Calculated properties

We ran r2SCAN meta-GGA on SnRu2Li [Fm-3m] and found that its theoretical Eg is 0.00 eV.

When CaFe2Ni3 [P6/mmm] (double counting: fixed, kelvin: 600) is calculated with PBEsol+DMFT at 600 K with a fixed double counting, the magnetic-ion share of the DMFT DOS at the gap edge where that share is smaller (0 if gapless or if a wide band sets the gap) is 0.0 %.